rev-vdW-DF2 gives CCHCH2CCCHCHC* → CCH2CHC* + CCHCHC* on CN-precovered Ru(0001) (2.0 CN/nm²) (1.02 nm² surface supercell) (remark: this method missed its lab check on clean surfaces' barriers; close to its periodic image, so may depend on the cell's size) an activation barrier from the adsorbed reactant of 0.87 eV, a reverse activation barrier from the separately adsorbed products of 1.33 eV and an energy of the transition state less that on the clean surface, both relative to the gas of 0.12 eV.
rev-vdW-DF2 gives the reaction CHCHCHCCCHO* → CHCCCHO* + C2H2* on Mo(110) (remark: this method missed its lab check) an activation barrier from the adsorbed reactant of 0.42 eV.